DFT results

Q: What does PBEsol give for MgCd5 (space group P-62m)?
A: The density ρ is 7.859 g/cc, the average nearest-neighbor distance is 3.003 Å, the cell parameter a is 5.204 Å, the c lattice constant is 5.282 Å, the mean Cd–neighbor distance (12 nearest neighbors) is 3.082 Å and the mean Mg–neighbor distance (12 nearest neighbors) is 3.084 Å.